C1 O4 Si1 in P2_1 was studied in HSEsol, where its calculated bandgap energy equals 7.96 eV.
Within LAK, dimanganese antimonide in P4/nmm (ferromagnetic (100) planes stacked antiferromagnetically) (remark: doubtful: it includes the strain energy of another functional's geometry) is found to have an energy difference ΔE with respect to the ferromagnetically initialised state of 461.6 meV per Mn atom.